Simulation summary

Mg3Hg2ZnS6 (P3m1) | PET-OMAD-S (machine-learned potential) | elastic tensor component C44: 14.38 GPa
BAlAsSb (R3m) | PET-OMat-S (machine-learned potential) (remark: without LO-TO splitting) | highest-frequency Γ mode without LO–TO splitting: 584 cm-1